Calculated properties

r2SCAN run on β-Si₃N₄ (P6₃/m), aluminum–oxygen complex (Al(Si)–Oᵢ), charge -1 finished: Bader charge of one N atom 1.5 Å from the defect center = -1.58 e, q_Bader(N) averaged over 2 atoms 2.1 Å from the defect center = -2.31 e, q_Bader(Si) averaged over 2 atoms 2.7 Å from the defect center = 3.08 e, Bader charge of one N atom 2.7 Å from the defect center = -2.31 e, Bader charge of one N atom 2.9 Å from the defect center = -2.30 e, Bader charge of one Si atom 2.9 Å from the defect center = 3.08 e
r2SCAN on r2SCAN+rVV10 geometries run on AlN(0001) with its top Al layer fully capped by NH₂ and NH₃ in a 3:1 ratio, surface N atom (bonded to 3 H and Al; donating an H bond to Br, donating 2 H bonds to N; 0.1 Å below the adsorbate-free surface's top heavy atom) beside reacted HBr (split into Br (with no bond to the surface) and H (on N)), coverage 1.00 per nm² (remark: the slab has an unscreened polarization field; other products may be lower) finished: ground-state Bader charge of N = -1.53 e, Bader charge of N with the core hole (hole charge included) = -1.43 e